ωB97M-V/SMD//B3LYP-D4 with no outer waters run on [Ga(C2H3N3)2(OH)(H2O)3]²⁺(aq), octahedral, singlet, ligand bound by 2 ring N, protonated at ring N ×2; ligand, in any protonation state: 1,2,4-triazole finished: lowest Wiberg bond order from Ga to the ligand's ring N = 0.42, highest Wiberg bond order from Ga to the ligand's ring N = 0.43, Wiberg bond index (WBI) between Ga and the hydroxo ligand = 0.66, lowest Wiberg index between gallium and an aqua ligand = 0.33, largest Wiberg index between gallium and any aqua ligand = 0.35